With r2SCAN, we obtain for an oxygen vacancy in wurtzite BeO in P63mc, hexagonal (global-minimum configuration found for each charge state) (remark: not checked against measurements) a lowest principal value of the defect elastic dipole, q = +1, Fermi energy at the valence-band maximum (expansion positive) of 0.4 eV, a median eigenvalue of Pij for q = +1 and EF = Ev (positive = lattice expansion) of 0.4 eV and a largest principal value of the elastic dipole tensor in charge state +1 with the Fermi level at the VBM (positive for lattice expansion) of 6.4 eV. With HSE06, we obtain for interstitial Ta in zinc-blende SiGe in F-43m (an ordered alloy, in the lowest form on its migration path) (remark: not checked against measurements) a P_min (q = 0), lowest principal value of the elastic dipole tensor Pij (P > 0 for expansion) of 4.0 eV, an intermediate principal elastic dipole component, charge 0 (sign convention: positive = expansive) of 4.0 eV and a P1 in the 0 charge state (elastic dipole principal values ordered P1 ≥ P2 ≥ P3, positive for dilatation of the crystal) of 6.4 eV. Calculations on a gallium–zinc defect pair (Ga_Zn–Zn_Ga) in ZnGaInO4 in P2/m, monoclinic (ordered-cation model, ground-state structure for each q) with r2SCAN (remark: not checked against measurements) yield a P_min (q = 0), lowest principal value of the elastic dipole tensor Pij (P > 0 for expansion) of -1.3 eV, an intermediate principal elastic dipole component, charge 0 (sign convention: positive = expansive) of 0.9 eV and a P1 in the 0 charge state (elastic dipole principal values ordered P1 ≥ P2 ≥ P3, positive for dilatation of the crystal) of 1.6 eV. With HSE06, we obtain for a boron–oxygen defect pair (B_Si–O_C) in 4H-SiC in P63mc, hexagonal (global-minimum configuration found for each charge state) (remark: not checked against measurements) a P_min (q = 0), lowest principal value of the elastic dipole tensor Pij (P > 0 for expansion) of -15.1 eV, an intermediate principal elastic dipole component, charge 0 (sign convention: positive = expansive) of -13.2 eV and a P1 in the 0 charge state (elastic dipole principal values ordered P1 ≥ P2 ≥ P3, positive for dilatation of the crystal) of 4.0 eV.